Computed values

a fit to the RPA's screening (on r²SCAN's bands) gives In3AsSe6 (P-1) an inverse screening length μ of 1.17 Å⁻¹. r²SCAN+rVV10 gives Sc₄SiS₂ (Cmcm) a net magnetization of 0.00 μ_B/atom. a learned potential, on slabs that it relaxed and DFT didn't gives ScNb₃P₆O₂₄ (R3) (face: (1 0 4)) a weighted surface energy ⟨γ⟩ from the Wulff construction (slabs optimised with an ML potential, not with DFT) of 1.13 J/m², a Wulff area fraction of the main facet family from slabs relaxed with a machine-learning potential but not with DFT of 52 %, a flatness of the Wulff polyhedron based on surface slabs relaxed only with a machine-learned force field of 1.567, an elongation of the equilibrium crystal shape from slabs relaxed with a machine-learned potential rather than DFT of 1, a Wulff shape sphericity (MLIP-relaxed slabs, no DFT relaxation) of 0.88 and a {104} contribution to the surface area of the equilibrium crystal shape (ECS), from slabs optimized with an ML potential rather than DFT of 0.00 %. r²SCAN+rVV10 gives IrSb₃ (Im3̄) a mass density of 9.23 g/cm³, an energy above the convex hull of competing phases of -64 meV atom⁻¹ and an atomisation energy per atom of 4.38 eV atom⁻¹. Experiment gives it a density of 9.35 g/cm³ (skutterudite). r²SCANh predicts that ordered Mg₂Ge₀.₀₆₂₅Si₀.₉₃₇₅ (Im3̄m) has a formation enthalpy of -0.22 eV atom⁻¹. DFT (r2SCAN) gives the neutral point defect V_{In} in InY₂N (P6₃/mmc) (In-rich) a formation energy of 2.11 eV. DFT (r2SCAN) gives inverse Heusler CoMn₂Si a maximum local moment m_max of 3.08 Bohr magnetons, a magnetization of 0.78 T and a magnitude of the spin polarization at the Fermi level of 100 %. DFT (r2SCAN) predicts that LiMg6In8RuF40 (P-1) has a formation enthalpy of -3.05 eV atom⁻¹. DFT (r2SCAN) gives AlCu₄Ce (Cmmm) a volume of 15.8 A^3/atom. DFT (r2SCAN) gives Cu₄Dy₄K₂S₉ (C2/m) a bulk modulus B of 61 GPa. r²SCAN+rVV10, against HSE06's band edges predicts that the point defect Clᵢ in CdAg₂GeTe₃Se (Cm) has a position of the defect's donor level below E_CBM of 0.36 eV, an acceptor transition level relative to the valence band maximum of 0.27 eV and a trap depth of the deepest defect level, relative to the nearest band edge of 0.27 eV. DFT (r2SCAN) gives the (311) surface of TiTc2Sb (Fm-3m) a WF of 3.84 eV. r²SCAN+rVV10 gives Cu₄Mg₈Ca (I4/mmm) a formation enthalpy of -0.06 eV atom⁻¹. r²SCAN+rVV10 gives V₃MoO₂₀P₄ (P2) (remark: the magnetic order is undecided) a maximum local moment m_max of 0.36 Bohr magnetons, a magnetization of 0.04 T and an energy of the lowest non-ferromagnetic order relative to the ferromagnetic state of 0.0 meV per magnetic atom. DFT (r2SCAN) gives Ir₄Ru₅ (I4/mmm) a volume of 13.8 A^3/atom. r²SCAN+rVV10 predicts that SnIn₆Mg₂ (P1̄) has a bulk modulus B of 46 GPa. the study of a defect (r²SCAN, against HSE06's band edges) gives the point defect Hᵢ in Mg₃P₂ (P3̄m1) a defect formation enthalpy at mid-gap EF under the growth conditions most favourable to the defect of 1.70 eV. DFT (r2SCAN) predicts that Ni3O4 (Cmmm) has a maximum local moment m_max of 1.58 Bohr magnetons, a magnetization of 0.00 T and an energy of the lowest non-ferromagnetic order relative to the ferromagnetic state of -171 meV per magnetic atom. DFT (r2SCAN) predicts that rock-salt VN (Fm3̄m) has a formation enthalpy of -1.22 eV atom⁻¹. Experimentally, VN (Fm-3m) has a formation enthalpy of -217.2 kJ/mol, or -1.126 eV/atom (298 K). DFT (r2SCAN) predicts that Th2HTe3 (Ibam) (remark: the magnetic order is undecided) has a net magnetization of 0.17 μ_B/atom. DFT (r2SCAN) gives the Pd₇Ni₅(403̄) surface (C2/m) a WF of 4.68 eV. DFT (r2SCAN) gives HfCu₂Se₃ (Cc) (elements: metals) a minimum swap energy ΔE_swap over pairs of unlike atoms of 0.37 eV. DFT (r2SCAN) gives Ni₅YSi₃ (Pnma) a mass density of 6.73 g/cm³, an energy above the convex hull of competing phases of -17 meV atom⁻¹, an atomisation energy per atom of 5.31 eV atom⁻¹ and an electronic DOS g(EF) of 0.44 per eV per atom. DFT (r2SCAN) gives NiScSi₃ (Cmmm) a net magnetization of 0.00 μ_B/atom. DFT (r2SCAN) predicts that the (114) surface of MgCuAg2 (I4/mmm) has a WF of 4.09 eV. r²SCAN+rVV10 predicts that the (310) surface of Sm3Au3Sb4 (I-43d) (remark: may be polar) has a surface formation energy of 1.24 J/m². DFT (r2SCAN) gives W₄Nb₅ (I4/mmm) an elongation of the equilibrium crystal shape of 1.03, a particle flatness (Wulff model) of 1, an average surface energy of the equilibrium crystal shape of 2.84 J/m², an E_f of a 5 nm nanoparticle of 0.341 eV atom⁻¹ and an equilibrium morphology sphericity of 0.95. DFT (r2SCAN) gives Bi6Ti3WO18 (P1) a net magnetization of 0.00 μ_B/atom. hybrid DFT (HSE06) gives KLi2BO3 (Pnma) a calculated direct gap Eg^dir of 5.97 eV. DFT (PBEsol) predicts that InCuSr₂O₃S (P4/nmm) has a net magnetization of 0.00 μ_B/atom. DFT (r2SCAN) gives the V₃LaO₉(101) surface (P2₁/m) a surface formation energy of 0.53 J/m². DFT (r2SCAN) gives Sc₃SiS₂ (Cmcm) a formation enthalpy of -1.70 eV atom⁻¹.